Calculations on monoclinic HgTlLiS2 (C2/m, No. 12) with r2SCAN+rVV10 yield a distance to the next valence band of 0.16 eV. With DFT (r2SCAN), we obtain for La2MgRuC (P4/mmm) an electrons per atom (filled shells, C 2p) of 3.1 and a band centre from the Fermi level (filled shells, C 2p) of -2.95 eV. Calculations on triclinic C24H18Cl4N2O8 (P-1, No. 2) with r2SCAN+rVV10 yield a gap slope with pressure of 50.4 meV/GPa, a computed gap slope with log volume of -0.80 eV, a computed least direct gap slope with log volume of -0.99 eV and a hydrostatic bulk modulus of 15.9 GPa. Calculations on monoclinic Ho2NdNa3Se6 (C2/m, No. 12) with r2SCAN+rVV10 shifted to the HSE06 gap yield a refractive index at 589 nm (perpendicular to the ab plane) of 2.41, a refractive index at 589 nm (along a) of 2.59 and a refractive index at 589 nm (along b) of 2.59. With r2SCAN+rVV10, we obtain for trigonal PuHgPbBr6 (P312, No. 149) an electron density of states mass of 3.1 m_e, an effective density of conduction states at 300 K of 1.4e+20 per cm³, a distance to the next conduction band of its spin of 0.51 eV, a hole mass of 3.9 m_e, a hole density of states mass of 5.5 m_e and an effective density of valence states at 300 K of 3.2e+20 per cm³. Calculations on tetragonal AgRh2Ca3 (P4/mmm, No. 123) with DFT (r2SCAN) (remark: metallic, and in good metals electrons carry most of the heat) yield a bulk over shear modulus of 2.23, a longitudinal sound speed of 4.09 km/s, a transverse sound speed of 2.17 km/s, a mean sound speed of 2.42 km/s, a Debye temperature of 260 K and a minimum lattice thermal conductivity of 0.61 W/(m K). With DFT (r2SCAN), we obtain for rhombohedral RhIn3K3O8 (R-3m, No. 166) a computed least direct gap of 0.26 eV. With hybrid DFT (HSE06), we obtain for monoclinic In2Te3 (C2/m, No. 12) a computed least direct gap of 1.36 eV, a computed band gap with spin-orbit coupling of 1.16 eV and a computed least direct gap with spin-orbit coupling of 1.30 eV. Measurements on In2Te3 (F-43m) find a smallest direct gap of 1.14 eV (298 K) and a band gap of 1.0 eV (298 K). With hybrid DFT (HSE06), we obtain for Li4FeSbTe2O12 (P1) a sizes of the largest moments within atomic spheres (Fe) of 4.02 μB. Calculations on triclinic C26H36N2O6P2 (P-1, No. 2) with r2SCAN+rVV10 yield a volume of 9 Å³/atom. With r2SCAN+rVV10, we obtain for NiGe4 (P4/mmm) a plasma frequency of 7.38 eV, a rms Fermi velocity of 9.93 ×10⁵ m/s, a resistivity times mean free path of 9.33 ×10⁻¹⁶ Ω m², a lowest plasma frequency of 6.90 eV, a highest plasma frequency of 7.60 eV and a resistivity times mean free path along best axis of 8.91 ×10⁻¹⁶ Ω m². With r2SCAN+rVV10, we obtain for monoclinic PaCs2Cl7 (C2/c, No. 15) a computed least direct gap of 2.36 eV and a computed band gap with spin-orbit coupling of 2.15 eV. Calculations on monoclinic In5Pt2Mg4 (P2/m, No. 10) with DFT (r2SCAN) yield an elastic constant (C44) of 29.2 GPa, an elastic constant (C55) of 23.9 GPa, an elastic constant (C66) of 20.4 GPa, an elastic constant (C15) of -10.4 GPa, an elastic constant (C25) of 5.8 GPa and an elastic constant (C35) of -2.2 GPa. Calculations on orthorhombic Ni3La2Si5 (Ibam, No. 72) with DFT (r2SCAN) yield a colour CIELAB (L*) of 75, a colour CIELAB (a*) of 1, a colour CIELAB (b*) of 1 and a colour CIELAB (C*) of 1. Calculations on Co2FeSi (Fm-3m) with DFT (r2SCAN) yield a unscreened plasma energy of free electrons of 6.31 eV, a lowest plasmon of 1.31 eV, a width of clear window above plasmon of 0.08 eV, a sunlight absorbed by an opaque piece of 42 %, a daylight through a 10 nm film of 12 % and a mean interband ε2 from 800 to 2500 nm of 0.78. Calculations on Cs3Na2ZnF9 (P-3m1) with hybrid DFT (HSE06) yield a computed gap of one spin of 8.95 eV.